Calculated properties

We ran HSE06 hybrid DFT on Cu2ZnSiTe3S (space group Cm) and found that its highest vibration at Γ, without the longitudinal shift, in HSE06 is 446 cm⁻¹, its scattering efficiency of the strongest Raman line between 150 and 450 cm⁻¹ in HSE06 is 3798.8 10⁻⁹ per cm and steradian, its scattering efficiency of all the Raman lines between 150 and 450 cm⁻¹, longitudinal ones aside, in HSE06 is 7943.6 10⁻⁹ per cm and steradian, its share of the strongest Raman line between 150 and 450 cm⁻¹ in the spectrum's area, in HSE06 is 38 % and its strongest Raman line between 150 and 450 cm⁻¹ in HSE06 is 227 cm⁻¹.
We ran PBEsol, at 300 K with vibrations on the strontium zinc oxide SrZn2O3 (space group Cmc21) and found that its volume at 300 K with vibrations by PBEsol is 14.15 Å³ per atom.
We ran r2SCAN meta-GGA on Cu2CdSiTe2Se2 (space group C2) and found that its electronic permittivity by r2SCAN is 9.63.
We ran strained cells' levels (r2SCAN, without spin-orbit coupling) on Ag2MgSiTe4 (space group I-4) (temperature: 600, bands: hse06, carriers: electrons, doping: 19) and found that its electrons' deformation potential is 3.6 eV.
When Pr4AsS3 (space group Pm-3m) is calculated with r2SCAN meta-GGA, the volume is 25.5 Å³ per atom.
We ran r2SCAN meta-GGA on Cu3AsTe4(111) surface (space group I-42m) and found that its surface energy is 0.33 J/m².
We ran r2SCAN meta-GGA on orthorhombic RhGe and found that its bulk modulus is 170 GPa.
When pyrite-type ZnSe2 (space group Pa-3) is calculated with r2SCAN+rVV10, the shear modulus is 33 GPa and the Young's modulus is 86 GPa.